Calculated properties

With PBEsol, we obtain for WFe2Ni [P4/mmm, No. 123] (at p = 5 GPa) (remark: without LO-TO splitting) an ω_max(Γ) of 298 1/cm.